Computed values

r2SCAN meta-GGA gives SrCa2Ag2Ge2 (R-3m) a 450 nm reflectance of 53 %, a 550 nm reflectance of 52 %, a 633 nm reflectance of 46 % and a 650 nm reflectance of 44 %.
r2SCAN meta-GGA gives Y6As3P2Se (C2/m) a 450 nm reflectance of 34 %, a 550 nm reflectance of 34 %, a 633 nm reflectance of 33 % and a 650 nm reflectance of 33 %.
r2SCAN+rVV10 gives Cs6PdSb2 (R-3m) a 450 nm reflectance of 34 %, a 550 nm reflectance of 30 %, a 633 nm reflectance of 24 % and a 650 nm reflectance of 26 %.
r2SCAN meta-GGA gives LiPd3Al (Cmcm) a 450 nm reflectance of 51 %, a 550 nm reflectance of 56 %, a 633 nm reflectance of 65 % and a 650 nm reflectance of 66 %.